Simulation summary

Compound	Symmetry	System	Method	Remark	Work function [eV]
ZrPd2Cu	-	slab cut parallel to the (100) plane, ~8 Å thick ({110} of the parent tetragonal lattice), outermost Cu replaced by Ag	r2SCAN	-	4.21
FeCo2Ni (110)	P4mm	7.0 Å thick film	r2SCAN	-	4.48
SnGe3 (10-10)	R-3	9.0 Å thick film	BLYP	-	4.03
SrNi4P2 (001)	P4_2/mnm	3.5 Å thick film	r²SCAN+rVV10	-	3.13
Nb2IrPd	P4/mmm	(110) surface, 6.0 Å film	r2SCAN	-	4.22
WV2O6 (100)	P4_2/mnm	7.0 Å thick film	PBEsol	-	5.26
Co5Pd (110)	P4/mmm	3.6 Å thick film	PBEsol	-	4.84
Sc5ZrIn4 (110)	P4/mmm	9.3 Å thick film	HSE12s	-	3.72
Ti2CoGa3	P63/mmc	(10-10) surface, 8.7 Å film	LDA	doubtful	3.96
TiV2Ru	F-43m	(110) surface, 8.5 Å film	r²SCAN+SOC	-	4.52
NbMo2Se6	Cm	sheet, 1 layer	r²SCAN+D3(BJ)-ATM	-	5.54
W3Si4 (100)	I4/mmm	4.8 Å thick film	PBEsol	-	4.69
U2Ru2Sn (100)	P4/mbm	7.5 Å thick film	PBEsol	-	3.33
MnAl2Ge	-	slab cut parallel to the (001) plane, thickness ≈ 8 Å, indices referred to the ordered cell, Ga substituted for the outermost Al	r2SCAN	doubtful	4.38
BaAg2Sb2 (110)	P4/nmm	9.5 Å thick film	PBEsol	-	4.03
MnPdP (100)	P4/nmm	9.1 Å thick film	LDA	-	4.73